DFT results

[PBEsol] LiZn2InO4 (I-42m) (remark: without LO-TO splitting): highest zone-center phonon = 566 cm⁻¹
[PBEsol] Cd2MnS3 (P63mc), +3% biaxial strain in the (11-20) plane, other dimensions held (remark: not the ground state; without LO-TO splitting): highest zone-center phonon = 298 cm⁻¹
[PBEsol] Ga4Al2N3P3 (P3m1) (remark: without LO-TO splitting): highest zone-center phonon = 696 cm⁻¹
[PET-OMAD-S (machine-learned potential)] Hf3TiRh2 (P4mm) (remark: without LO-TO splitting): highest zone-center phonon = 254 cm⁻¹